Formula & Symmetry & Case & Method & Remark & Result & observed \\
\hline
Ca4SnAs4 & P-43n & - & HSE & - & calculated band gap 1.28 eV & - \\
Sr3Cd2As2Se2 & R-3m, rhombohedral & (10-17)-oriented surface & r²SCAN+rVV10 & - & surface energy 0.55 J/m2 & - \\
Rb2BaAu4 & I-42d, tetragonal & - & r²SCAN & - & net magnetic moment 0.00 μB/atom & - \\
ScPd7 & Fm-3m, cubic & - & r²SCAN & - & shear modulus 55 GPa; Young's modulus 148 GPa & - \\
BaLa2Cu2O7 & I4/mmm & - & r²SCAN & - & formation energy -2.37 eV/atom & - \\
Y2Ti3O7S2 & Amm2 & (001) surface & r²SCAN & - & surface energy 0.33 J/m2 & - \\
Mg4Rh7Ge6 & Im-3m, cubic & - & r²SCAN & - & density 7.91 g/cm³; energy above competing phases 15 meV/atom; cohesive energy 4.60 eV/atom; states at Fermi level 0.42 per eV per atom & - \\
Pm2Zr2O7 & Ama2, orthorhombic & (110)-oriented surface & r²SCAN & 4f levels left out & ionization energy 6.09 eV & - \\
SnO2 & P-3m1, trigonal & - & r²SCAN+rVV10 & - & density 6.34 g/cm³; energy above competing phases 240 meV/atom; cohesive energy 4.77 eV/atom & SnO2 (P42/mnm): density = 7 g/cm³ (288 to 298 K); SnO2 (tetragonal, P42/mnm): cohesive energy = 4.77 eV per atom (atomization enthalpy at 298 K, thermochemical cycle) \\
ZrSn3O8 & P2/m, monoclinic & - & HSE & - & calculated least direct gap 3.39 eV & - \\
C-type AlP3O9 & Cc & interstitial Cu & r²SCAN, against HSE06's band edges & - & defect's donor level, below the conduction-band bottom 2.74 eV; defect's acceptor level, above the valence-band top 5.24 eV; defect's deepest level, from the nearer band edge 2.74 eV & - \\
SrErPt4 & F-43m, cubic & - & r²SCAN & - & formation energy -1.02 eV/atom & - \\
Zn3CoO4 & Pmn2_1, orthorhombic & - & r²SCAN+U & - & density 5.58 g/cm³; energy above competing phases 5 meV/atom & - \\
RuIr2Zn9 & P63/mmc & (0001) surface & r²SCAN & - & work function 4.75 eV & - \\
BiSbO2F2 & Pnma, orthorhombic & - & r²SCAN+rVV10 & - & calculated least direct gap 3.68 eV & - \\
ordered Na0.5Li0.5Pt2Al4 & R-3m, rhombohedral & - & r²SCAN & - & formation energy -0.84 eV/atom & - \\